PBE run on InAgPdFe [F-43m], 4 GPa finished: density of states at the Fermi energy = 0.630 states/eV per atom, mean Fermi velocity ⟨vF⟩ = 4.300 10⁵ m/s, spin polarisation near the Fermi level = -49.99 %, maximum atom-resolved spin moment = 2.966 μB
SevenNet-0 (machine-learned potential) run on Li2VNiS4 [C2/m] finished: E_form = -0.85 eV per atom
BLYP run on elpasolite LaLiCs2Cl6 finished: cell volume per atom = 33.9 Å^3/atom
PBEsol run on AlSb [Fm-3m], in the InSb lattice finished: electronic density of states near the Fermi level (within about 0.2 eV) = 0.689 states/eV per atom, mean Fermi velocity ⟨vF⟩ = 8.420 10⁵ m/s
PBE run on face-centered cubic Pd finished: electronic density of states near the Fermi level (within about 0.2 eV) = 2.248 states/eV per atom, mean Fermi velocity ⟨vF⟩ = 2.794 10⁵ m/s
r2SCAN+rVV10 run on GePb3C6 [R3m] finished: calculated electronic band gap = 0.00 eV
r2SCAN run on Al4N3P [Amm2] (remark: without LO-TO splitting) finished: maximum zone-center phonon frequency (no LO-TO splitting) = 676 cm⁻¹
HSE06 run on ZrTe2I2, sheet finished: electron affinity χ = 4.10 eV